{"compound": "Ni₇Sn", "space_group": "P-6m2, hexagonal", "method": "GAM", "remark": "doubtful", "atomic volume [Å3/atom]": 12.1}